Computed values

Crystal, System, Method, Ge-F distance at the transition state (a bond that the reaction forms) [Å], O-H distance at the transition state (a bond that the reaction forms) [Å], Ge-H distance at the transition state (a bond that the reaction forms) [Å], Scissile F–H bond length in the transition structure [Å], Scissile O–H bond length in the transition structure [Å], TS bond distance of the Ge–Ge bond cleaved in the reaction [Å]
"Ge(111), with one H on each top Ge atom", "etch step (*Ge)3GeF + HF(g) + H2O(g) → (*Ge)2GeF2 + *GeH + H2O(g) (HF breaking the Ge-Ge back bond, with H2O as the proton's relay), 1.25 nm² cell", r2SCAN+rVV10, 1.94, 1.00, 1.83, 1.64, 1.45, 2.74